Li₇ZnP [P3m1], (10-11) surface plane by DFT-r2SCAN => γ_surf 0.6 J m-2
Nb3Ni6Al2 [Im-3m], (310) surface, no spin by DFT-r2SCAN => γ_surf 2.6 J m-2
langasite-type La₃Zn₃Ge₂SbO₁₄, (01-11) surface plane by DFT-r2SCAN (remark: may be polar) => γ_surf 1.2 J m-2
ordered NiGe₀.₅Si₀.₅ [P2₁/m], (111) surface plane, no spin by DFT-r2SCAN => γ_surf 1.6 J m-2
alpha-LiGaGeO₄, (10-10) surface plane by DFT-r2SCAN => γ_surf 1.3 J m-2
ScMg₃ [I-43m], (211) surface plane by DFT-r2SCAN => γ_surf 0.9 J m-2
Mn₂Ti₂F₁₅ [P2₁], (102) surface plane by r²SCAN+U+rVV10 => γ_surf 0.2 J m-2
Zr3GaC2Sb [R3m], (0001) surface by DFT-PBEsol => γ_surf 0.6 J m-2
Ni₂PtGa₃ [Cmmm], (010) surface plane, no spin by DFT-PBEsol => γ_surf 1.6 J m-2
Li₃Sb(OH)₆Cl₂ [P321], (10-10) surface plane by r²SCAN+rVV10 => γ_surf 0.2 J m-2
Nd2CoO4 [I4/mmm], (001) surface by DFT-r2SCAN => γ_surf 1.1 J m-2
A15 Mo₃Ga [Pm-3n], (321) surface plane by DFT-r2SCAN => γ_surf 3.0 J m-2
CaSnTeSe [P4/mmm], (110) surface plane by r²SCAN+rVV10 => γ_surf 0.4 J m-2
Ti6GeSi [P-4], (201) surface by DFT-r2SCAN => γ_surf 2.1 J m-2
LaPd₃Si [P4/nmm], (201) surface plane by DFT-r2SCAN => γ_surf 1.2 J m-2
ScBO3 [Cmcm], (100) surface by DFT-r2SCAN => γ_surf 0.8 J m-2
TaNi₂Ru [Ama2], (011) surface plane, no spin by DFT-r2SCAN => γ_surf 2.5 J m-2
CrFe₂ [P-3m1], (20-21) surface plane by DFT-r2SCAN => γ_surf 2.3 J m-2
chalcopyrite CuBSe₂ [I-42d], (102) surface plane by DFT-r2SCAN => γ_surf 0.4 J m-2
Ag2HgSiSe2S2 [C2], (20-1) surface by DFT-r2SCAN (remark: perhaps lowered by a distortion) => γ_surf 0.3 J m-2
MgHf₁₅C₈N₈ [P1], (1-10) surface plane by DFT (LDA) => γ_surf 1.9 J m-2
ScTi5N4 [P-1], (111) surface by DFT-r2SCAN => γ_surf 1.7 J m-2
diiron arsenide (Fe₂As) [P-62m], (11-21) surface plane by DFT-r2SCAN => γ_surf 0.5 J m-2
ordered BaHf₀.₅Ti₀.₅O₃ [Fm-3m], (100) surface plane by DFT-r2SCAN => γ_surf 1.2 J m-2
K₃Cu₂Au₁₁ [C2/m], (001) surface plane by DFT-r2SCAN => γ_surf 0.5 J m-2
Sc₄C₃ [I-43d], (100) surface plane by r²SCAN+rVV10 => γ_surf 2.1 J m-2
AcS [Fm-3m], (100) surface plane by DFT-r2SCAN => γ_surf 0.6 J m-2
HoPd₂Si [Pnma], (201) surface plane by DFT-r2SCAN => γ_surf 1.5 J m-2
Li2MgSnSe4 [Pmn21], (120) surface by r²SCAN+rVV10 => γ_surf 0.4 J m-2
SrLaScHfO₆ [Pc], (11-2) surface plane by DFT-r2SCAN => γ_surf 1.4 J m-2
Ag2Al2TeS3 [C2], (11-1) surface by DFT-r2SCAN => γ_surf 0.5 J m-2
NaCu₂AsS₄ [I-42m], (101) surface plane by r²SCAN+rVV10 (remark: may be polar) => γ_surf 0.5 J m-2